Q: What does harmonic transition-state theory on r²SCAN+rVV10//rev-vdW-DF2 give for the reaction BN* → B* + N* on Co/Si-terminated CoSi(100) (remark: the same calculation in rev-vdW-DF2 missed its lab check on barriers; the saddle has no imaginary mode on a rigid slab; the slab's lower magnetic state isn't used)?
A: The decadic logarithm of the forward rate coefficient in s⁻¹ at 200 °C is -6.0, the decadic logarithm of the forward rate coefficient in s⁻¹ at 300 °C is -2.7 and the decadic logarithm of the forward rate coefficient in s⁻¹ at 400 °C is -0.4.

Q: What does harmonic transition-state theory on RPBE//rev-vdW-DF2 give for *CCHCHCHCCC + *O → *CCCHCHCCC + *OH on Mo(110) (remark: the barrier may be far too high, as the path may not begin at the reactant's lowest pose)?
A: The lg(kf/s⁻¹) at 200 °C, site-normalised, unit coverages is -6.5, the lg(kf/s⁻¹) at 300 °C, site-normalised, unit coverages is -3.0, the lg(kf/s⁻¹) at 400 °C, site-normalised, unit coverages is -0.6 and the log10 of the site-normalized backward rate constant in s⁻¹ at unit coverages, 300 °C is 2.7.

Q: What does harmonic transition-state theory on RPBE//rev-vdW-DF2 give for cyclo[C(CC)CHCHCCHCH](ads) + O(ads) → cyclo[C(CC)CCHCCHCH](ads) + OH(ads) on Ru(10-11)?
A: The lg(kf/s⁻¹) at 200 °C, site-normalised, unit coverages is -6.0, the lg(kf/s⁻¹) at 300 °C, site-normalised, unit coverages is -2.6, the lg(kf/s⁻¹) at 400 °C, site-normalised, unit coverages is -0.3 and the log10 of the site-normalized backward rate constant in s⁻¹ at unit coverages, 300 °C is 3.6.

Task: estimate the harmonic transition-state theory on r²SCAN+rVV10//rev-vdW-DF2 result for the reaction SiCl2I2* → SiClI2* + Cl* on Si-terminated C49-TiSi2(021) (axes a < c < b) (remark: the same calculation in rev-vdW-DF2 missed its lab check on barriers; a lower path, on which other bonds change too, may exist).
Answer: decadic logarithm of the forward rate coefficient in s⁻¹ at 200 °C 6.3, decadic logarithm of the forward rate coefficient in s⁻¹ at 300 °C 7.3, decadic logarithm of the forward rate coefficient in s⁻¹ at 400 °C 8.0 and log10 of the reaction probability per incident gas molecule at 300 °C -5.6

Task: estimate the harmonic transition-state theory on r²SCAN+rVV10//rev-vdW-DF2 result for the surface reaction TiBr4* + H* ⟶ TiBr3* + HBr* on the N/Ti-terminated TiN(100) slab (remark: the same calculation in rev-vdW-DF2 missed its lab check on barriers; freeing the products takes more than this barrier; only an estimate, as no saddle converged; a reactant or product has no intact minimum).
Answer: lg(kf/s⁻¹) at 200 °C, site-normalised, unit coverages -8.5, lg(kf/s⁻¹) at 300 °C, site-normalised, unit coverages -4.6 and lg(kf/s⁻¹) at 400 °C, site-normalised, unit coverages -1.8

Task: estimate the harmonic transition-state theory on r²SCAN+rVV10//rev-vdW-DF2 result for the N-transfer step from adsorbed NCCN to the Ir(111) surface, NCCN* → CCN* + N* (remark: the same calculation in rev-vdW-DF2 missed its lab check on barriers).
Answer: decadic logarithm of the forward rate coefficient in s⁻¹ at 200 °C 4.2, decadic logarithm of the forward rate coefficient in s⁻¹ at 300 °C 5.7, decadic logarithm of the forward rate coefficient in s⁻¹ at 400 °C 6.8 and log10 of the site-normalized backward rate constant in s⁻¹ at unit coverages, 300 °C -4.9

Q: What does harmonic transition-state theory on RPBE//rev-vdW-DF2 give for the reaction Ta((CH3)3CN)(N(CH3)2)2(NH3)* → Ta((CH3)3CN)(N(CH3)2)2* + NH3* on N-terminated ε-TaN(10-11)?
A: The decadic logarithm of the forward rate coefficient in s⁻¹ at 200 °C is 9.3, the decadic logarithm of the forward rate coefficient in s⁻¹ at 300 °C is 10.1, the decadic logarithm of the forward rate coefficient in s⁻¹ at 400 °C is 10.7 and the log10 of the site-normalized backward rate constant in s⁻¹ at unit coverages, 300 °C is -3.2.

Task: estimate the harmonic transition-state theory on rev-vdW-DF2 result for the reaction cyclo[CH(SiH)CHCHCHCH]* → cyclo[CH(Si)CHCHCHCH]* + H* on Co/Si-terminated CoSi2(110) (remark: this method missed its lab check on barriers; the saddle has no imaginary mode on a rigid slab).
Answer: decadic logarithm of the forward rate coefficient in s⁻¹ at 200 °C 9.6, decadic logarithm of the forward rate coefficient in s⁻¹ at 300 °C 10.4, decadic logarithm of the forward rate coefficient in s⁻¹ at 400 °C 11.0 and log10 of the site-normalized backward rate constant in s⁻¹ at unit coverages, 300 °C 8.2

Q: What does harmonic transition-state theory on r²SCAN+rVV10//rev-vdW-DF2 give for the H-transfer step from adsorbed CH3O to the W(110) surface, CH3O* → HCHO* + H* (remark: the same calculation in rev-vdW-DF2 missed its lab check on barriers)?
A: The decadic logarithm of the forward rate coefficient in s⁻¹ at 200 °C is 5.0, the decadic logarithm of the forward rate coefficient in s⁻¹ at 300 °C is 6.3, the decadic logarithm of the forward rate coefficient in s⁻¹ at 400 °C is 7.3 and the log10 of the site-normalized backward rate constant in s⁻¹ at unit coverages, 300 °C is 0.3.

Q: What does harmonic transition-state theory on r²SCAN+rVV10//rev-vdW-DF2 give for the reaction Co(Cp)* → Co(cyclo[CCHCHCHCH])* + H* on Al/Co-terminated CoAl(110) (remark: the same calculation in rev-vdW-DF2 missed its lab check on barriers; the energy of spin polarization is rev-vdW-DF2's; the slab's lower magnetic state isn't used)?
A: The decadic logarithm of the forward rate coefficient in s⁻¹ at 200 °C is 3.0, the decadic logarithm of the forward rate coefficient in s⁻¹ at 300 °C is 4.6, the decadic logarithm of the forward rate coefficient in s⁻¹ at 400 °C is 5.7 and the log10 of the site-normalized backward rate constant in s⁻¹ at unit coverages, 300 °C is 5.8.

Q: What does harmonic transition-state theory on RPBE//rev-vdW-DF2 give for the reaction TaBr5* + AlI2* → TaBr4* + AlBrI2* on Al-terminated Al3Ta(110) (remark: close to its periodic image, so may depend on the cell's size)?
A: The lg(kf/s⁻¹) at 200 °C, site-normalised, unit coverages is 9.1, the lg(kf/s⁻¹) at 300 °C, site-normalised, unit coverages is 9.7, the lg(kf/s⁻¹) at 400 °C, site-normalised, unit coverages is 10.1 and the log10 of the site-normalized backward rate constant in s⁻¹ at unit coverages, 300 °C is -2.4.

Task: estimate the harmonic transition-state theory on RPBE//rev-vdW-DF2 result for the reaction of adsorbed N,N'-diisopropylacetamidinate with adsorbed H2O2 to give adsorbed N,N'-diisopropylacetamidine and adsorbed OOH on Cu(111) (HiPr-amd: N,N'-diisopropylacetamidine, iPr-amd: N,N'-diisopropylacetamidinate).
Answer: lg(kf/s⁻¹) at 200 °C, site-normalised, unit coverages 6.0, lg(kf/s⁻¹) at 300 °C, site-normalised, unit coverages 6.8, lg(kf/s⁻¹) at 400 °C, site-normalised, unit coverages 7.4 and log10 of the site-normalized backward rate constant in s⁻¹ at unit coverages, 300 °C 5.3

Task: estimate the harmonic transition-state theory on RPBE//rev-vdW-DF2 result for the reaction AlI* → Al* + I* on Al-terminated θ-CuAl2(001).
Answer: decadic logarithm of the forward rate coefficient in s⁻¹ at 200 °C 11.2, decadic logarithm of the forward rate coefficient in s⁻¹ at 300 °C 11.4, decadic logarithm of the forward rate coefficient in s⁻¹ at 400 °C 11.5, log10 of the site-normalized backward rate constant in s⁻¹ at unit coverages, 300 °C 9.7 and log10 of the reaction probability per incident gas molecule at 300 °C 0.0

Q: What does harmonic transition-state theory on RPBE//rev-vdW-DF2 give for dissociation of adsorbed CH2OH into adsorbed CHOH and an adsorbed H atom on Ni-terminated δ-Ni2Si(100) (axes b < a < c)?
A: The decadic logarithm of the forward rate coefficient in s⁻¹ at 200 °C is 9.2, the decadic logarithm of the forward rate coefficient in s⁻¹ at 300 °C is 9.9, the decadic logarithm of the forward rate coefficient in s⁻¹ at 400 °C is 10.5 and the log10 of the site-normalized backward rate constant in s⁻¹ at unit coverages, 300 °C is 10.6.

Q: What does harmonic transition-state theory on rev-vdW-DF2 give for the reaction H2* + Cl* → HCl* + H* on Si-terminated hexagonal MoSi2(10-11) (remark: this method missed its lab check on barriers; the surface itself rearranges)?
A: The lg(kf/s⁻¹) at 200 °C, site-normalised, unit coverages is -2.5, the lg(kf/s⁻¹) at 300 °C, site-normalised, unit coverages is -0.5, the lg(kf/s⁻¹) at 400 °C, site-normalised, unit coverages is 0.9 and the log10 of the site-normalized backward rate constant in s⁻¹ at unit coverages, 300 °C is 7.3.

Task: estimate the harmonic transition-state theory on r²SCAN+rVV10//rev-vdW-DF2 result for the H-transfer step from adsorbed CH2CH2OH to the Co(0001) surface, CH2CH2OH* → CHCH2OH* + H* (remark: the same calculation in rev-vdW-DF2 missed its lab check on barriers).
Answer: decadic logarithm of the forward rate coefficient in s⁻¹ at 200 °C 8.2, decadic logarithm of the forward rate coefficient in s⁻¹ at 300 °C 9.1, decadic logarithm of the forward rate coefficient in s⁻¹ at 400 °C 9.7 and log10 of the site-normalized backward rate constant in s⁻¹ at unit coverages, 300 °C 7.2

Q: What does harmonic transition-state theory on rev-vdW-DF2 give for the reaction acac* + HI* → Hacac* + I* on Rh(111) (Hacac: acetylacetone (enol), acac: acetylacetonate) (remark: this method missed its lab check on barriers; no saddle, as the path falls straight to the products)?
A: The lg(kf/s⁻¹) at 200 °C, site-normalised, unit coverages is 13.0, the lg(kf/s⁻¹) at 300 °C, site-normalised, unit coverages is 13.1, the lg(kf/s⁻¹) at 400 °C, site-normalised, unit coverages is 12.9 and the log10 of the site-normalized backward rate constant in s⁻¹ at unit coverages, 300 °C is -1.0.

Task: estimate the harmonic transition-state theory on optB88-vdW//rev-vdW-DF2 result for CH2C* → CHC* + H* on the Si-terminated TaSi2(10-12) surface (remark: the same calculation in rev-vdW-DF2 missed its lab check on barriers; the surface itself rearranges).
Answer: decadic logarithm of the forward rate coefficient in s⁻¹ at 200 °C 3.1, decadic logarithm of the forward rate coefficient in s⁻¹ at 300 °C 4.9, decadic logarithm of the forward rate coefficient in s⁻¹ at 400 °C 6.2 and log10 of the site-normalized backward rate constant in s⁻¹ at unit coverages, 300 °C 4.2

Q: What does harmonic transition-state theory on RPBE//rev-vdW-DF2 give for the reaction RhCl3* + H* → RhCl2* + HCl* on Si-terminated MnP-type RhSi(011) (axes b < a < c) (remark: the saddle is only one stage's, and another may be higher; DFT didn't follow the whole path)?
A: The lg(kf/s⁻¹) at 200 °C, site-normalised, unit coverages is 4.9, the lg(kf/s⁻¹) at 300 °C, site-normalised, unit coverages is 6.4, the lg(kf/s⁻¹) at 400 °C, site-normalised, unit coverages is 7.5 and the log10 of the site-normalized backward rate constant in s⁻¹ at unit coverages, 300 °C is 9.4.

Task: estimate the harmonic transition-state theory on rev-vdW-DF2 result for the elementary step Pt(CH3)(CO)2* → Pt(CO)2* + CH3* on Si-terminated PtSi(011) (b < a < c setting) (remark: this method missed its lab check on barriers).
Answer: decadic logarithm of the forward rate coefficient in s⁻¹ at 200 °C 11.9, decadic logarithm of the forward rate coefficient in s⁻¹ at 300 °C 12.1, decadic logarithm of the forward rate coefficient in s⁻¹ at 400 °C 12.2 and log10 of the site-normalized backward rate constant in s⁻¹ at unit coverages, 300 °C -2.9

Task: estimate the harmonic transition-state theory on optB88-vdW//rev-vdW-DF2 result for the reaction Si3H8* → SiH3SiHSiH3* + H* on Si-terminated NiSi2(111) (remark: the same calculation in rev-vdW-DF2 missed its lab check on barriers).
Answer: decadic logarithm of the forward rate coefficient in s⁻¹ at 200 °C 7.4, decadic logarithm of the forward rate coefficient in s⁻¹ at 300 °C 8.3, decadic logarithm of the forward rate coefficient in s⁻¹ at 400 °C 8.9, log10 of the site-normalized backward rate constant in s⁻¹ at unit coverages, 300 °C 2.0 and log10 of the reaction probability per incident gas molecule at 300 °C -3.0